| formula | space group | functional | remark | energy of mixing from In3Se2S2 and In3Te2S2 in the C2/m structure [meV/atom] |
|---|---|---|---|---|
| ordered In3Te0.5Se1.5S2 | P1, No. 1 | LDA | doubtful: it includes the strain energy of another functional's geometry | 0.972 |